Calculated properties

a-Ga-Zn-O (cation ratio Ga:Zn = 1:5), Ga atom (neighbours O at 1.86, 1.91 and 1.93 Å; nearest metal Zn at 3.02 Å; 1.8 Å from the defect) with the most spin in its sphere at an O vacancy holding one H (charge 0; as H on metal; the missing O was bonded to 1 Ga and 2 Zn; nearest metals Ga at 1.8 Å, Zn at 1.9 Å, Zn at 1.9 Å, Zn at 3.2 Å and Zn at 3.3 Å); LAK on r²SCAN geometries (remark: a learned potential made the glass; it may ionize in a larger cell; this form is never the stable one in HSE06); Ns↑ − Ns↓ in the atom's PAW sphere 0.180 electrons; l = 1 projected spin population in the atom's PAW augmentation sphere 0.111 electrons; atomic d spin population ρd within the PAW radius -0.004 electrons
low-density a-InGaZnO4 model with ρ = 5.24 g·cm⁻³, In atom (neighbours O at 2.08, 2.08, 2.09, 2.20 and 2.28 Å; nearest metal Zn at 3.09 Å; 4.31 Å from the defect) at an O vacancy holding one H (charge 0; as H on metal; the missing O was bonded to 2 In and 2 Zn; nearest metals In at 2.0 Å, Zn at 2.2 Å, Zn at 2.2 Å, In at 2.2 Å and Ga at 2.7 Å); HSE06 on r²SCAN geometries (remark: a learned potential made the glass; it may ionize in a larger cell; this form is never the stable one in HSE06); Ns↑ − Ns↓ in the atom's PAW sphere 0.004 electrons; l = 1 projected spin population in the atom's PAW augmentation sphere 0.003 electrons; atomic d spin population ρd within the PAW radius 0.001 electrons
amorphous phase of In-Ga-Zn-O with 2:1:1 cation stoichiometry, O atom (neighbours Zn at 1.98 Å (which has 5 O), In at 2.07 Å (6 O), In at 2.08 Å (4 O); 2.6 Å from the defect) at an O vacancy with one H 3.4 Å away (charge 0; as H on metal; the missing O was bonded to 3 In and 1 Zn; the metals nearest to the vacant site are Ga at 1.7 Å, In at 1.8 Å, In at 2.3 Å, Zn at 2.9 Å and In at 3.6 Å); HSE06 on r²SCAN geometries (remark: a learned potential made the glass; this form is never the stable one in HSE06); Ns↑ − Ns↓ in the atom's PAW sphere 0.006 electrons; l = 1 projected spin population in the atom's PAW augmentation sphere 0.061 electrons
amorphous phase of In-Ga-Zn-O with 3:1:1 cation stoichiometry, In atom (neighbours O at 2.10, 2.10, 2.12, 2.22 and 2.26 Å; nearest metal Zn at 3.04 Å; 5.07 Å from the defect) at an O vacancy with one H 2.9 Å away (charge 0; as H on metal; the missing O was bonded to 2 In, 1 Ga and 1 Zn; the metals nearest to the vacant site are Ga at 1.6 Å, In at 2.2 Å, In at 2.3 Å, Zn at 2.4 Å and Ga at 3.2 Å); HSE06 on r²SCAN geometries (remark: a learned potential made the glass; the structure isn't a minimum in HSE06; it may ionize in a larger cell; this form is never the stable one in HSE06); Ns↑ − Ns↓ in the atom's PAW sphere 0.002 electrons; l = 1 projected spin population in the atom's PAW augmentation sphere 0.000 electrons; atomic d spin population ρd within the PAW radius 0.000 electrons
a-In-Zn-O (cation ratio In:Zn = 2:1), H atom (neighbours Zn at 1.77 Å (which has 4 O), In at 2.02 Å (5 O), In at 2.14 Å (4 O); nearest O at 2.35 and 2.55 Å) at an O vacancy with one H 3.1 Å away (charge 0; as H on metal; the missing O was bonded to 3 In and 1 Zn; the metals nearest to the vacant site are In at 1.8 Å, In at 2.2 Å, In at 2.2 Å, In at 3.4 Å and In at 3.5 Å); r2SCAN (remark: a learned potential made the glass; the structure isn't a minimum in HSE06; this form is never the stable one in HSE06); Ns↑ − Ns↓ in the atom's PAW sphere 0.032 electrons
amorphous Ga2O3, Ga atom (neighbours O at 1.86, 1.86, 1.97 and 2.01 Å; nearest metal Ga at 2.66 Å; 1.8 Å from the defect) at an O vacancy with one H 3.0 Å away (charge 0; as H on metal; the missing O was bonded to 3 Ga; the metals nearest to the vacant site are Ga at 1.2 Å, Ga at 1.8 Å, Ga at 2.5 Å, Ga at 3.1 Å and Ga at 3.2 Å); HSE06 on r²SCAN geometries (remark: a learned potential made the glass; this form is never the stable one in HSE06); Ns↑ − Ns↓ in the atom's PAW sphere 0.022 electrons; l = 1 projected spin population in the atom's PAW augmentation sphere 0.033 electrons; atomic d spin population ρd within the PAW radius 0.022 electrons
amorphous In-Ga oxide (In:Ga = 2:1), Ga atom (neighbours O at 1.81, 1.89 and 1.90 Å; H at 1.61 Å; nearest metal In at 3.02 Å; 1.61 Å from the defect) at an O vacancy holding one H (charge 0; as H on metal; the missing O was bonded to 2 In and 2 Ga; nearest metals In at 1.8 Å, Ga at 2.1 Å, In at 2.5 Å, Ga at 2.9 Å and In at 3.0 Å); HSE06 on r²SCAN geometries (remark: a learned potential made the glass; it may ionize in a larger cell; this form is never the stable one in HSE06); Ns↑ − Ns↓ in the atom's PAW sphere 0.018 electrons; l = 1 projected spin population in the atom's PAW augmentation sphere 0.030 electrons; atomic d spin population ρd within the PAW radius 0.003 electrons
amorphous phase of In-Ga-Zn-O with 2:1:3 cation stoichiometry, In atom (neighbours O at 2.15, 2.16, 2.19 and 2.44 Å; nearest metal Zn at 3.03 Å; 1.8 Å from the defect) with the most spin in its sphere at an O vacancy with one H 3.0 Å away (charge 0; as H on metal; the missing O was bonded to 2 In and 2 Zn; the metals nearest to the vacant site are In at 1.8 Å, Zn at 2.1 Å, Zn at 2.1 Å, Zn at 2.5 Å and Zn at 3.4 Å); LAK on r²SCAN geometries (remark: a learned potential made the glass; the structure isn't a minimum in HSE06; this form is never the stable one in HSE06); Ns↑ − Ns↓ in the atom's PAW sphere 0.104 electrons; l = 1 projected spin population in the atom's PAW augmentation sphere 0.074 electrons; atomic d spin population ρd within the PAW radius 0.004 electrons
amorphous phase of In-Ga-Zn-O with 2:3:1 cation stoichiometry, O atom (neighbours Ga at 1.89 Å (which has 4 O), Ga at 2.03 Å (5 O), Zn at 2.10 Å (4 O), In at 2.41 Å (4 O); 2.1 Å from the defect) at an O vacancy (charge +1; the missing O was bonded to 1 In and 2 Ga; nearest metals In at 1.4 Å, Ga at 2.0 Å, Ga at 2.4 Å, In at 3.3 Å and Zn at 3.5 Å); r2SCAN (remark: a learned potential made the glass; this form is never the stable one in HSE06); Ns↑ − Ns↓ in the atom's PAW sphere 0.006 electrons; l = 1 projected spin population in the atom's PAW augmentation sphere 0.088 electrons
a-Ga-Zn-O (cation ratio Ga:Zn = 1:2), Ga atom (neighbours O at 1.82, 1.83, 1.85 and 1.85 Å; nearest metal Zn at 2.74 Å; 4.88 Å from the defect) at an O vacancy holding one H (charge 0; as H on metal; the missing O was bonded to 2 Ga and 1 Zn; nearest metals Zn at 1.6 Å, Ga at 1.9 Å, Ga at 2.1 Å, Zn at 3.1 Å and Zn at 3.5 Å); HSE06 on r²SCAN geometries (remark: a learned potential made the glass; this form is never the stable one in HSE06); Ns↑ − Ns↓ in the atom's PAW sphere 0.003 electrons; l = 1 projected spin population in the atom's PAW augmentation sphere 0.005 electrons; atomic d spin population ρd within the PAW radius 0.002 electrons
amorphous In-Ga oxide (In:Ga = 1:5), H atom (neighbours Ga at 1.61 Å (which has 5 O); nearest O at 2.61 and 2.73 Å) at an O vacancy holding one H (charge 0; as H on metal; the missing O was bonded to 3 Ga; nearest metals Ga at 2.1 Å, Ga at 2.3 Å, Ga at 2.5 Å, Ga at 3.2 Å and In at 3.4 Å); r2SCAN (remark: a learned potential made the glass; this form is never the stable one in HSE06); Ns↑ − Ns↓ in the atom's PAW sphere 0.001 electrons
a-Ga-Zn-O (cation ratio Ga:Zn = 2:1), Ga atom (neighbours O at 1.83, 1.85, 1.88 and 1.93 Å; nearest metal Zn at 2.92 Å; 3.78 Å from the defect) at an O vacancy (charge +1; the missing O was bonded to 3 Ga; nearest metals Ga at 1.6 Å, Ga at 2.1 Å, Ga at 2.2 Å, Ga at 3.1 Å and Zn at 3.3 Å); HSE06 on r²SCAN geometries (remark: a learned potential made the glass; this form is never the stable one in HSE06); Ns↑ − Ns↓ in the atom's PAW sphere 0.002 electrons; l = 1 projected spin population in the atom's PAW augmentation sphere 0.004 electrons; atomic d spin population ρd within the PAW radius 0.001 electrons